First-principles data

Ni2N3O3F7 (Cm) by r2SCAN+rVV10 => shear modulus 24 GPa, Young's modulus 63 GPa
RuV2O7 (Imma) by r2SCAN+rVV10 => energy of formation -1.97 eV/atom
YAg2ScO4 (P2/c) by r2SCAN => energy of formation -2.47 eV/atom
TaCo4Ge4 (P21) by r2SCAN => computed band gap 0.00 eV
In3Al2N5 (C2) by r2SCAN => density 5.87 g/cm³, energy above competing phases 43 meV/atom, cohesive energy 4.50 eV/atom
Ti2VO4 (P1) by r2SCAN+U => shear modulus 73 GPa, Young's modulus 191 GPa
CaNiSnN2 (P21/m) by r2SCAN => net moment 0.00 μB/atom
Fe3Pt4 (R3), (01-12) surface by r2SCAN => surface energy 1.93 J/m2
Cu4WSe5 (C2221) by r2SCAN+rVV10 => density 6.53 g/cm³, energy above competing phases 63 meV/atom, cohesive energy 4.09 eV/atom
MgMo2O5 (Cmcm) by r2SCAN+U => largest atomic moment 1.01 μB, magnetisation 0.00 T, lead of parallel spins over the best other order -34 meV per magnetic atom
MgZrFe4 (F-43m) by r2SCAN => energy of formation -0.04 eV/atom
B27 titanium monosilicide by PBEsol => energy of formation -0.85 eV/atom; vs expt.: formation enthalpy -0.85 eV/atom (orthorhombic)